According to DFT (r2SCAN), Mo2Rh6Pt (space group Fmmm, No. 69) has an abs. cross section per particle volume (small sphere in water, 400–700 nm) of 6.6 μm²/μm³ and an abs. cross section per particle volume (small sphere in water, 700–1350 nm) of 2.0 μm²/μm³.

According to DFT (r2SCAN), Hf6ZrNb (space group Amm2) has an abs. cross section per particle volume (small sphere in water, 400–700 nm) of 14 μm²/μm³ and an abs. cross section per particle volume (small sphere in water, 700–1350 nm) of 4.0 μm²/μm³.

At the r2SCAN+rVV10 level, BiSn2S4 (space group R-3m, No. 166) shows an abs. cross section per particle volume (small sphere in water, 400–700 nm) of 8.9 μm²/μm³ and an abs. cross section per particle volume (small sphere in water, 700–1350 nm) of 4.3 μm²/μm³.

According to DFT (r2SCAN), CsCl-type YbCd has an abs. cross section per particle volume (small sphere in water, 400–700 nm) of 25 μm²/μm³ and an abs. cross section per particle volume (small sphere in water, 700–1350 nm) of 5.7 μm²/μm³.

According to DFT (r2SCAN), LaGaSi (space group P3m1) has an abs. cross section per particle volume (small sphere in water, 400–700 nm) of 15 μm²/μm³ and an abs. cross section per particle volume (small sphere in water, 700–1350 nm) of 5.6 μm²/μm³.

According to DFT (r2SCAN), Y2Pd3PtAl2 (space group P3m1, No. 156) has an abs. cross section per particle volume (small sphere in water, 400–700 nm) of 27 μm²/μm³ and an abs. cross section per particle volume (small sphere in water, 700–1350 nm) of 4.6 μm²/μm³.

According to DFT (r2SCAN), ZrCuAuAl (space group P-6m2, No. 187) has an abs. cross section per particle volume (small sphere in water, 400–700 nm) of 12 μm²/μm³ and an abs. cross section per particle volume (small sphere in water, 700–1350 nm) of 4.7 μm²/μm³.

According to DFT (r2SCAN), MnRuIrSi (space group F-43m, No. 216) has an abs. cross section per particle volume (small sphere in water, 400–700 nm) of 10 μm²/μm³ and an abs. cross section per particle volume (small sphere in water, 700–1350 nm) of 4.1 μm²/μm³.

At the DFT (r2SCAN) level, CoTi2S4 (space group Fd-3m, No. 227) shows an abs. cross section per particle volume (small sphere in water, 400–700 nm) of 14 μm²/μm³ and an abs. cross section per particle volume (small sphere in water, 700–1350 nm) of 6.9 μm²/μm³.

At the DFT (r2SCAN) level, Ca2IrSi2 (space group C2/m, No. 12) shows an abs. cross section per particle volume (small sphere in water, 400–700 nm) of 16 μm²/μm³ and an abs. cross section per particle volume (small sphere in water, 700–1350 nm) of 6.9 μm²/μm³.

At the DFT (r2SCAN) level, SrMg2Sn (space group P4/nmm, No. 129) shows an abs. cross section per particle volume (small sphere in water, 400–700 nm) of 13 μm²/μm³ and an abs. cross section per particle volume (small sphere in water, 700–1350 nm) of 7.0 μm²/μm³.

According to DFT (r2SCAN), Zr4AlGe7 (space group I-4m2, No. 119) has an abs. cross section per particle volume (small sphere in water, 400–700 nm) of 9.7 μm²/μm³ and an abs. cross section per particle volume (small sphere in water, 700–1350 nm) of 3.3 μm²/μm³.

According to DFT (r2SCAN), Ag2ZnAl (space group Pmm2) has an abs. cross section per particle volume (small sphere in water, 400–700 nm) of 13 μm²/μm³ and an abs. cross section per particle volume (small sphere in water, 700–1350 nm) of 2.7 μm²/μm³.

According to DFT (r2SCAN), Cu2Sn3 (space group P63/mmc) has an abs. cross section per particle volume (small sphere in water, 400–700 nm) of 10 μm²/μm³ and an abs. cross section per particle volume (small sphere in water, 700–1350 nm) of 2.1 μm²/μm³.

According to DFT (r2SCAN), Ta5Nb4W (space group P4/mmm) has an abs. cross section per particle volume (small sphere in water, 400–700 nm) of 15 μm²/μm³ and an abs. cross section per particle volume (small sphere in water, 700–1350 nm) of 4.9 μm²/μm³.

At the DFT (r2SCAN) level, Sr2PdIn6 (space group P-3m1, No. 164) shows an abs. cross section per particle volume (small sphere in water, 400–700 nm) of 21 μm²/μm³ and an abs. cross section per particle volume (small sphere in water, 700–1350 nm) of 3.5 μm²/μm³.